## 4-atom Au cluster on the β-Si3N4(10-10) surface with NH2 and NH groups at 4.5 and 4.5 per nm², respectively, lowest-energy geometry found, no chemical reaction with the support
r2SCAN+rVV10 results
remark: this method missed its lab check; may include a change of the surface itself
binding energy per atom against isolated adatoms (positive if bound): 1.35 eV
energy to detach one atom as an isolated adatom: 2.01 eV
energy per atom relative to the bulk metal: 1.09 eV
binding energy per atom against free atoms (positive if bound): 2.73 eV
energy to split into adsorbed clusters of 2 and 2 atoms: 0.19 eV